formula & symmetry & system & method & remark & result \\
\hline
layered hexagonal (held flat) AlN with Mg on 8.33% of the cation sites and Zr on 8.33% of the cation sites & - & stress-free, one quasi-random Al40Mg4Zr4N48 cell & DFT (r2SCAN) & not checked against measurements & lattice parameter a 3.352 Å; cell parameter c 4.243 Å \\
gas-phase reaction W(CO)5(PMe3) → W(CO)5 + PMe3 & - & - & a collision-limit estimate on ωB97M(2)//PBE0-D3(BJ) & not checked against measurements & upper bound on log10(k∞/s⁻¹) at 200 °C -7.3; upper bound on log10(k∞/s⁻¹) at 300 °C -2.8; upper bound on log10(k∞/s⁻¹) at 400 °C 0.3 \\
low-density a-InGaZnO$_4$ model with ρ = 4.75 g·cm⁻³ & - & O atom (bonded to 2 In and 1 Zn at 1.90 to 2.14 Å), quenched structure 1, no defects & r²SCAN with semicore states & such values missed their lab check; a learned potential made the glass & ¹⁷O quadrupolar coupling constant C_Q 4.89 MHz \\
second intermediate in the aqueous cleavage of the Si-O bond of Si(CH3)(OH)2-OSiH3 (a cluster model of a low-k organosilicate) by HF with acetic acid & - & 3 further explicit waters, etchant at 1 mol/L, its parts already together, associative path; at this point: adduct & ωB97M-V/SMD//B3LYP-D4 & - & Si–O(leaving group) Wiberg bond index 0.70; net atomic charge of the silicon centre from intrinsic atomic orbitals 1.82 e; net atomic charge of the leaving O from IAO population analysis -1.02 e; Si-F WBO (newly formed bond) 0.52 \\
clean Si(001)-2×1 with +3.0% in-plane biaxial strain & - & reaction 2 P (top layer) → P2(g) + a dimer vacancy (desorption of a group V dimer) at the two atoms of one dimer (bare P and bare P), 2.51 nm² surface cell & rev-vdW-DF2//r²SCAN+rVV10 & not checked against measurements; its electronic state is in doubt; no saddle was found & E$_a$ (relative to the path's starting point) 4.53 eV; ΔE‡_overall, largest rise from any state to a subsequent one, desorption step included 4.66 eV \\
diamond cubic Si & Fd-3m & Sb on Si's site next to interstitial Cl, charge 0, C1 symmetry, atom: the defect's Cl, with 1 Si and 1 Sb as neighbours & DFT (r2SCAN) & may depend on the cell's size and k-points & ∠Si–Cl–Sb 146 ° \\
amorphous-phase MgSiO$_3$ & - & reaction Mg-O + H2O → Mg-OH + H-O of one molecule with one Mg-O bond, lowest among the bonds of this kind examined & r²SCAN on r²SCAN+rVV10 geometries & the same calculation in r2SCAN+rVV10 missed its lab check on reaction energies; a learned potential made the glass; the search is unsure in glasses with a metal; the attacked bond doesn't fully break & energy of reaction from the separated gas molecule and glass, negative when energetically favored -0.93 eV \\
amorphous-phase SiO$_2$ & - & reaction Si-O + H2 → Si-H + H-O of one molecule with one Si-O bond, scission of a representative 1.63 Å bond, with 4 O around the attacked silicon and 2 Si subtending 128° at the leaving oxygen & transition-state theory on r²SCAN+rVV10 & not checked against measurements; a learned potential made the glass; may be several orders of magnitude too high; no tunnelling or back reaction & log10 rate coefficient (s⁻¹, molecule already at the bond, 25 °C) -35.7; decadic logarithm of the rate in s⁻¹, normalised per bond, with the dissolved molecules in equilibrium with 1 bar of gas at 25 °C -37.0 \\